First-principles data

| formula | space group | system | functional | remark | result |
|---|---|---|---|---|---|
| HgBiAs | P3m1 | neutral Hg vacancy, 27-atom cell, from the pure elements | HSE | doubtful: it includes the strain energy of another functional's geometry | energy of formation 0.12 eV |
| monoclinic Fe$_{5}$O$_{8}$(110) surface | C2/m | 4.8 Å thick film | GGA-PBEsol | - | magnetization M 1.16 μB/atom |
| hexagonal NbTiCAs(11$\bar{2}$0) surface | P$\bar{6}$m2 | 4.9 Å thick film | r²SCAN | - | work function Φ 4.17 eV |
| trigonal AuPd$_{2}$Te$_{6}$ | P$\bar{3}$1m | - | r²SCAN | - | unit-cell edge length a 7.133 Å; lattice parameter c 5.176 Å |
| PbFAt | - | substitutional Ag impurity at the Pb site in a sheet, 1-in-8 replacement | r²SCAN | doubtful | work function Φ 5.80 eV |
| spinel Ni$_{2}$GeO$_{4}$ | - | substitutional Nb impurity at the Ge site, 1-in-4 replacement | GGA-PBEsol | - | M$_{tot}$ per cell 15 Bohr magnetons; maximum local spin moment 1.509 Bohr magnetons |
| monoclinic ordered Zr$_{0.5}$Ti$_{0.5}$Se$_{2}$ | P2/m | substitutional Sc impurity at the Ti site, 1-in-4 replacement | rVV10 | - | average DOS within approximately ±0.4 eV of the Fermi level 0.226 states/eV per atom |
| trigonal NiCo$_{2}$TaSi$_{5}$(11$\bar{2}$0) surface | P3m1 | 7.6 Å thick film | GGA-PBEsol | - | average nearest-neighbor distance 2.285 Å; slab thickness between the outermost nuclei 5.950 Å; shortest interatomic distance 2.234 Å |
| ZrTi2Fe3 | P4/mmm | Cu substituting for Fe (next to 6 Fe, 4 Ti and 4 Zr), 1 in 12 | HISS | - | average DOS within approximately ±0.4 eV of the Fermi level 0.225 states/eV per atom |
| trigonal TaHf$_{2}$Se$_{3}$Te$_{3}$ | P3m1 | neutral antisite Se on the Te sublattice (site 3 of 3), supercell of 36 atoms | DFT-LDA | - | average DOS within approximately ±0.4 eV of the Fermi level 0.369 states/eV per atom |
| 2H-WS2 | P63/mmc | Lu substituting for W, 1 in 8 | optB88-vdW | - | substitution energy 0.62 eV |
| La3As2S | P-3m1 | (10-10) surface, 11.1 Å film | HSE | - | work function Φ 3.40 eV |
| NbMo3 | Fm-3m | (110) surface, 8.9 Å film | r²SCAN+D3(BJ)-ATM | doubtful | average DOS within approximately ±0.2 eV of the Fermi level 0.712 states/eV per atom |
| Ba2SrIn | P4/mmm | - | BEEF-vdW | - | average DOS within approximately ±0.4 eV of the Fermi level 1.132 states/eV per atom |
| monoclinic TlRuOCl$_{4}$ | C2/m | freestanding sheet, 1-layer | DFT-LDA | - | work function Φ 6.70 eV |
| Sr3NbFe2O9 | P-3m1 | - | GGA-PBEsol | - | average DOS within approximately ±0.4 eV of the Fermi level 0.245 states/eV per atom; spin polarization around the Fermi energy -37.89 %; maximum local spin moment 2.713 Bohr magnetons |